Simulation summary

V3Fe in Pm-3n, No. 223 (-1.5% isotropic strain within the (001) plane) was studied in PBEsol, where its volume equals 11.8 Å³/atom.
Within r²SCAN, ZrNbAl2Ga2 in Imm2, No. 44 is found to have a density of 6.418 g/cm³, a mean distance to the nearest neighbour of 2.722 Å, a lattice constant a of 5.162 Å, a lattice constant b of 5.191 Å, a lattice constant c of 7.291 Å and a mean distance from Al to its 6 nearest neighbours of 2.587 Å.
Within TPSS, Au2CdSnS4 in I-42m, No. 121 (remark: doubtful: it includes the strain energy of another functional's geometry) is found to have a formation energy of -0.13 eV/atom.
Sr2ZrSnO6 in C2/m, No. 12 was studied in r²SCAN (remark: doubtful), where its hole mass (harmonic mean over directions) equals 2.080 m_e.
Within HSE06, Ba2CaPbSe4 in P2/m (remark: doubtful) is found to have a hole mass (harmonic mean over directions) of 0.587 m_e.
Ti3Mo2Si2C7 in R3m, No. 160 (-2.25% equibiaxial strain in (0001), other strain components zero) was studied in PBEsol (remark: without LO-TO splitting), where its highest zone-center phonon frequency equals 840 cm-1.
Ti3Si in Cmcm was studied in mBEEF, where its formation energy equals -0.42 eV/atom.
Within N12, Ni5CuAl4 in P4/mmm, No. 123 is found to have a density of states within about 0.2 eV of the Fermi level of 0.437 states/eV per atom.
Hf2ZrN in Cmmm (+2.4% uniaxial strain along [010]) was studied in r2SCAN+rVV10, where its density of states within about 0.2 eV of the Fermi level equals 0.439 states/eV per atom, its mean Fermi velocity equals 4.097 10⁵ m/s, its energy relative to the unstrained cell equals 6.950 meV/atom and its uniaxial stress, positive in tension equals 5.176 GPa.
Within HSE06, Cs3AuF6 in P-1 (at 4 GPa) is found to have a calculated band gap of 3.39 eV.
Within LDA, Sc5Co4Pd in P4/mmm, No. 123 is found to have a density of states within about 0.2 eV of the Fermi level of 0.545 states/eV per atom.
Zr2TaNbO8F2 in P2, No. 3 (+2.25% isotropic strain within the (001) plane) was studied in r²SCAN (remark: without LO-TO splitting), where its highest zone-center phonon frequency equals 910 cm-1.